DFT results

CoSnO3 (R-3) (compare: mixture) was studied in LDA against the same mixture, where its LDA energy relative to the mixture of competing phases equals 252 meV per atom.
Within LDA against the same mixture, MnHf3N3 (P4/mmm) (compare: mixture) is found to have a LDA energy relative to the mixture of competing phases of 24 meV per atom.
Within LDA against the same mixture, Zr6Pt16Si7 (Fm-3m) (compare: mixture) is found to have a LDA energy relative to the mixture of competing phases of 42 meV per atom.
YAc3Te6 (R-3c) (compare: mixture) was studied in LDA against the same mixture, where its LDA energy relative to the mixture of competing phases equals 30 meV per atom.
K2TiSiO5 (C2/m) (compare: mixture) was studied in LDA against the same mixture, where its LDA energy relative to the mixture of competing phases equals 70 meV per atom.
Within LDA against the same mixture, KCN (R3m) (compare: mixture) is found to have a LDA energy relative to the mixture of competing phases of 298 meV per atom.
rhombohedral Ba2BiTaO6 (compare: mixture) was studied in LDA against the same mixture, where its LDA energy relative to the mixture of competing phases equals -3 meV per atom.
Mg3Ti4Nb2N9 (I41/a) (compare: mixture) was studied in LDA against the same mixture, where its LDA energy relative to the mixture of competing phases equals 43 meV per atom.
Ti4O5 (I4/m) (compare: mixture) was studied in LDA against the same mixture, where its LDA energy relative to the mixture of competing phases equals 13 meV per atom.
Within LDA against the same mixture, ZnBe5N4 (P3m1) (compare: mixture) is found to have a LDA energy relative to the mixture of competing phases of 57 meV per atom.
hexagonal TaB2 (compare: mixture) was studied in LDA against the same mixture, where its LDA energy relative to the mixture of competing phases equals 29 meV per atom.
YZr3Si4 (Pmma) (compare: mixture) was studied in LDA against the same mixture, where its LDA energy relative to the mixture of competing phases equals 30 meV per atom.
Y2RuZn3 (R-3m) (compare: mixture) was studied in LDA against the same mixture, where its LDA energy relative to the mixture of competing phases equals -3 meV per atom.
CuFe3O6 (R3) (compare: mixture) was studied in LDA against the same mixture, where its LDA energy relative to the mixture of competing phases equals -45 meV per atom.
CsCo2As2 (I4/mmm) (compare: mixture) was studied in LDA against the same mixture, where its LDA energy relative to the mixture of competing phases equals -195 meV per atom.
Within LDA against the same mixture, LaCo3Ni2 (P6/mmm) (compare: mixture) is found to have a LDA energy relative to the mixture of competing phases of 83 meV per atom.